Computed values

formula & system & functional & remark & disproportionation energy U_eff for 2 D^q → D^(q+1) + D^(q−1), q = +1 [eV] \\
\hline
substitutional C on the Si site near the SiO2/4H-SiC(1-100) interface & at a depth of 0.3 Å in amorphous SiO2 from interface 1, with 1 C and 3 O nearest neighbors & HSE06 & one site in one model; this method missed its lab check & -0.12 \\